Task: estimate the PBE+D3(BJ) result for silicon incorporated on the indium sublattice (site 4 of 8) in In8Te3Se3S2 in P3m1 (dopant: Si, 4.17%) (remark: doubtful).
Answer: net spin moment of the cell 0.357 μB and largest spin moment on one atom 0.025 μB